rev-vdW-DF2 run on trigonal In2Al2PAs3 in P3m1 finished: volume = 25.3 Å³/atom
HSEsol run on tetragonal Ba2GaO4 in I4/mmm finished: theoretical band gap = 0.00 eV
PET-MAD-S 1.6 (machine-learned potential) run on Cu2GeTe3 in Imm2 (remark: metallic, and in good metals electrons carry most of the heat; the lattice part leaves out scattering by electrons, so may be too high) finished: electronic thermal conductivity by Wiedemann Franz at 300 K (PBEsol + spin-orbit coupling) = 9.800 W/(m K), mean lattice thermal conductivity at 300 K = 8.487 W/(m K), mean lattice thermal conductivity at 300 K with a single isotope of each element = 8.675 W/(m K) [observed: Cu2GeTe3 (phase not stated): thermal conductivity = 13 W/(m K) (sample with excess Te)]
HSE06 run on orthorhombic AlTaW4 in Cmmm (remark: without LO-TO splitting) finished: highest zone-center phonon = 311 cm-1
PBEsol run on Na2LiTlI4 in Cmmm finished: theoretical smallest direct gap = 3.174 eV
r2SCAN run on tetragonal AuGaS2 in I-42d, at the lattice parameters of AgGaS2 finished: lowest optical phonon at the zone centre (negative if imaginary) = -52.63 cm⁻¹
PBEsol run on orthorhombic V4Pd in Fmmm finished: volume = 13.3 Å³/atom
LDA run on orthorhombic MgCd3Se2Te2 in Cmm2 finished: formation energy = -0.57 eV/atom
HSE06 run on Ni2PtAu9 in C2/m (remark: doubtful: the cells may be in different spin or electronic states, so their differences needn't come from the stated change) finished: density of states within about 0.4 eV of the Fermi level = 0.268 states/eV per atom, energy of mixing from PtAu3 and NiAu3 in the R-3m structure = -129.8 meV/atom
PBEsol run on Co4ZrTaSi4 in Cmmm, +1.6% biaxial strain in the (001) plane finished: lowest optical phonon at the zone centre (negative if imaginary) = 99.99 cm⁻¹
PBEsol run on HfMoGe in Pnma, +3% biaxial strain in the (100) plane (remark: without LO-TO splitting) finished: highest zone-center phonon = 282 cm-1
HSE06 run on trigonal RbScZnBr6 in P312 finished: theoretical band gap = 4.24 eV
PBEsol run on hexagonal NbNi2 in P6/mmm finished: density of states within about 0.2 eV of the Fermi level = 1.346 states/eV per atom, mean Fermi velocity = 3.187 10⁵ m/s
SevenNet-l3i5 (machine-learned potential) run on Cu2TlAlSe4 in I-4 finished: elastic constant C44 = 22.77 GPa, Poisson's ratio (Hill average) = 0.361, longitudinal speed of sound in a polycrystal = 3.735 km/s, transverse speed of sound in a polycrystal = 1.743 km/s, elastic Debye temperature = 201.9 K
PBEsol0 run on rhombohedral NaIrTe2 in R3m finished: theoretical smallest direct gap = 2.119 eV
HSE12 run on Pt5Au in P4/mmm, -2.4% biaxial strain in the (001) plane finished: theoretical band gap = 0.00 eV